DFT results

At the RPBE on r²SCAN geometries level, Pt diffusion by exchange with a vacancy in CuAl2 intermetallic (I4/mcm) (Pt substituting for Al together with an Al vacancy as the initial state, whose lowest-energy solute-vacancy complex places Pt on an Cu site) (remark: not checked against measurements; the host rearranges differently round the pair and the lone vacancy) shows an Eb(solute–vacancy), with Eb > 0 for attraction of 0.41 eV.
According to RPBE on r²SCAN geometries, Bi diffusion by exchange with a vacancy in TaN (tantalum nitride) (P-6m2) (Ta-site substitutional–vacancy pair, vacancy also on the Ta site) (remark: not checked against measurements; a structure wasn't relaxed in its final electronic state) has an Eb(solute–vacancy), with Eb > 0 for attraction of 0.87 eV.
At the optB86b-vdW on r²SCAN geometries level, La diffusion by exchange with a vacancy in TiB2 (titanium boride) (P6/mmm) (Ti-site substitutional–vacancy pair, vacancy also on the Ti site) (remark: not checked against measurements; may not be converged with the cell's size) shows an Eb(solute–vacancy), with Eb > 0 for attraction of 0.34 eV.
At the optB86b-vdW on r²SCAN geometries level, Rh diffusion by exchange with a vacancy in TaC (tantalum carbide) (Fm-3m) (Ta-site substitutional–vacancy pair, vacancy also on the Ta site) (remark: not checked against measurements) shows an Eb(solute–vacancy), with Eb > 0 for attraction of 0.33 eV.
At the PBEsol on r²SCAN geometries level, Li migration by the vacancy mechanism in OsAl (Pm-3m) (on Os's site, paired with a vacancy of Os) (remark: not checked against measurements) shows an Eb(solute–vacancy), with Eb > 0 for attraction of 0.27 eV.
At the PBEsol on r²SCAN geometries level, Zn diffusion by exchange with a vacancy in Ru2Al3 intermetallic (I4/mmm) (Ru-site substitutional–vacancy pair, vacancy also on the Ru site) (remark: not checked against measurements) shows an Eb(solute–vacancy), with Eb > 0 for attraction of 0.38 eV.
At the optB86b-vdW on r²SCAN geometries level, Hf diffusion by exchange with a vacancy in NiAl intermetallic (Pm-3m) (Hf substituting for Ni together with an Ni vacancy as the initial state, whose lowest-energy solute-vacancy complex places Hf on an Al site) (remark: not checked against measurements; the host rearranges differently round the pair and the lone vacancy) shows an Eb(solute–vacancy), with Eb > 0 for attraction of 0.31 eV.
At the DFT (r2SCAN) level, Zn diffusion by exchange with a vacancy in Pd2Si (palladium silicide) (P-62m) (Pd-site substitutional–vacancy pair, vacancy also on the Pd site) (remark: not checked against measurements) shows an Eb(solute–vacancy), with Eb > 0 for attraction of 0.05 eV.
At the PBEsol on r²SCAN geometries level, Ca diffusion by exchange with a vacancy in MoP (molybdenum phosphide) (P-6m2) (Mo-site substitutional–vacancy pair, vacancy also on the Mo site) (remark: not checked against measurements; a structure wasn't relaxed in its final electronic state) shows an Eb(solute–vacancy), with Eb > 0 for attraction of 0.25 eV.
At the optB86b-vdW on r²SCAN geometries level, Sb diffusion by exchange with a vacancy in NbC (niobium carbide) (Fm-3m) (C-site substitutional–vacancy pair, vacancy also on the C site) (remark: not checked against measurements) shows an Eb(solute–vacancy), with Eb > 0 for attraction of -0.01 eV.
At the optB86b-vdW on r²SCAN geometries level, In diffusion by exchange with a vacancy in Ti5Si3 (titanium silicide) (P63/mcm) (Ti-site substitutional–vacancy pair, vacancy also on the Ti site) (remark: not checked against measurements) shows an Eb(solute–vacancy), with Eb > 0 for attraction of 0.28 eV.
At the DFT (r2SCAN) level, Au diffusion by exchange with a vacancy in Nb4N3 (niobium nitride) (I4/mmm) (Nb-site substitutional–vacancy pair, vacancy also on the Nb site) (remark: not checked against measurements) shows an Eb(solute–vacancy), with Eb > 0 for attraction of 0.94 eV.
According to DFT (r2SCAN), Si diffusion by exchange with a vacancy in HfC (hafnium carbide) (Fm-3m) (C-site substitutional–vacancy pair, vacancy also on the C site) (remark: not checked against measurements) has an Eb(solute–vacancy), with Eb > 0 for attraction of 0.13 eV.
At the optB86b-vdW on r²SCAN geometries level, K diffusion by exchange with a vacancy in Mo3Al intermetallic (Pm-3n) (Mo-site substitutional–vacancy pair, vacancy also on the Mo site) (remark: not checked against measurements) shows an Eb(solute–vacancy), with Eb > 0 for attraction of 2.51 eV.
At the optB86b-vdW on r²SCAN geometries level, Ti migration by the vacancy mechanism in RuSi (Pm-3m) (on Ru's site, paired with a vacancy of Ru) (remark: not checked against measurements) shows an Eb(solute–vacancy), with Eb > 0 for attraction of 0.14 eV.
At the RPBE on r²SCAN geometries level, Be diffusion by exchange with a vacancy in NbSi2 (niobium silicide) (P6222) (Si-site substitutional–vacancy pair, vacancy also on the Si site) (remark: not checked against measurements) shows an Eb(solute–vacancy), with Eb > 0 for attraction of -0.07 eV.
According to PBEsol on r²SCAN geometries, Ir diffusion by exchange with a vacancy in W2C (tungsten carbide) (P-31m) (W-site substitutional–vacancy pair, vacancy also on the W site) (remark: not checked against measurements) has an Eb(solute–vacancy), with Eb > 0 for attraction of 0.45 eV.
At the PBEsol on r²SCAN geometries level, Rh diffusion by exchange with a vacancy in NiSi (nickel silicide) (Pnma) (Ni-site species + V_Ni pair, cell setting with b < a < c) (remark: not checked against measurements) shows an Eb(solute–vacancy), with Eb > 0 for attraction of 0.04 eV.
According to RPBE on r²SCAN geometries, Y diffusion by exchange with a vacancy in ZrC (zirconium carbide) (Fm-3m) (Zr-site substitutional–vacancy pair, vacancy also on the Zr site) (remark: not checked against measurements) has an Eb(solute–vacancy), with Eb > 0 for attraction of 0.61 eV.
According to PBEsol on r²SCAN geometries, Cr migration by the vacancy mechanism in PtAl2 (Fm-3m) (on Al's site, paired with a vacancy of Al) (remark: not checked against measurements) has an Eb(solute–vacancy), with Eb > 0 for attraction of -0.02 eV.
At the optB86b-vdW on r²SCAN geometries level, Pt diffusion by exchange with a vacancy in MoN (molybdenum nitride) (Pnma) (Mo-site substitution plus Mo vacancy, b < c < a cell convention) (remark: not checked against measurements; the perfect host can distort, which makes this less sure; a structure wasn't relaxed in its final electronic state) shows an Eb(solute–vacancy), with Eb > 0 for attraction of 0.67 eV.
At the DFT (r2SCAN) level, Nb diffusion by exchange with a vacancy in TaSi2 (tantalum silicide) (P6222) (Ta-site substitutional–vacancy pair, vacancy also on the Ta site) (remark: not checked against measurements) shows an Eb(solute–vacancy), with Eb > 0 for attraction of 0.00 eV.
At the PBEsol on r²SCAN geometries level, Be diffusion by exchange with a vacancy in ZrN (zirconium nitride) (Fm-3m) (N-site substitutional–vacancy pair, vacancy also on the N site) (remark: not checked against measurements) shows an Eb(solute–vacancy), with Eb > 0 for attraction of 0.21 eV.
According to PBEsol on r²SCAN geometries, Bi diffusion by exchange with a vacancy in MoC (molybdenum carbide) (P-6m2) (Mo-site substitutional–vacancy pair, vacancy also on the Mo site) (remark: not checked against measurements; the host rearranges differently round the pair and the lone vacancy) has an Eb(solute–vacancy), with Eb > 0 for attraction of 1.51 eV.
At the optB86b-vdW on r²SCAN geometries level, La diffusion by exchange with a vacancy in Re (P63/mmc) (Re-site substitutional–vacancy pair, vacancy also on the Re site) (remark: not checked against measurements; may not be converged with the cell's size) shows an Eb(solute–vacancy), with Eb > 0 for attraction of 1.89 eV.
At the optB86b-vdW on r²SCAN geometries level, Be diffusion by exchange with a vacancy in Nb2N (niobium nitride) (P-31m) (Nb-site substitutional–vacancy pair, vacancy also on the Nb site) (remark: not checked against measurements) shows an Eb(solute–vacancy), with Eb > 0 for attraction of 0.30 eV.
At the optB86b-vdW on r²SCAN geometries level, K diffusion by exchange with a vacancy in Ti2CN (I41/amd) (ordered-alloy cell, substitutional defect at Ti as a complex with a Ti monovacancy) (remark: not checked against measurements; the host rearranges differently round the pair and the lone vacancy) shows an Eb(solute–vacancy), with Eb > 0 for attraction of 0.79 eV.
At the RPBE on r²SCAN geometries level, Nb diffusion by exchange with a vacancy in Ti2AlN (titanium aluminum nitride) (P63/mmc) (Al-site substitutional–vacancy pair, vacancy also on the Al site) (remark: not checked against measurements) shows an Eb(solute–vacancy), with Eb > 0 for attraction of 0.02 eV.
At the DFT (r2SCAN) level, Sc diffusion by exchange with a vacancy in RuAl intermetallic (Pm-3m) (Al-site substitutional–vacancy pair, vacancy also on the Al site) (remark: not checked against measurements; a structure wasn't relaxed in its final electronic state; the vacancy wasn't relaxed in its final electronic state; in the lowest pair an atom of Ru has filled the Al vacancy and left its own site empty) shows an Eb(solute–vacancy), with Eb > 0 for attraction of 0.19 eV.
At the PBEsol on r²SCAN geometries level, Hf diffusion by exchange with a vacancy in NiSi2 (nickel silicide) (Fm-3m) (Ni-site substitutional–vacancy pair, vacancy also on the Ni site) (remark: not checked against measurements; the host rearranges differently round the pair and the lone vacancy; in the lowest pair an atom of Si has filled the Ni vacancy and left its own site empty) shows an Eb(solute–vacancy), with Eb > 0 for attraction of 1.60 eV.
According to DFT (r2SCAN), Nb diffusion by exchange with a vacancy in IrAl intermetallic (Pm-3m) (Al-site substitutional–vacancy pair, vacancy also on the Al site) (remark: not checked against measurements; the ideal crystal is unstable in this method; may not be converged with the cell's size) has an Eb(solute–vacancy), with Eb > 0 for attraction of 0.39 eV.
According to RPBE on r²SCAN geometries, Ta diffusion by exchange with a vacancy in Mo2C (molybdenum carbide) (Pbcn) (Mo-site substitution plus Mo vacancy, a < c < b cell convention) (remark: not checked against measurements) has an Eb(solute–vacancy), with Eb > 0 for attraction of 0.02 eV.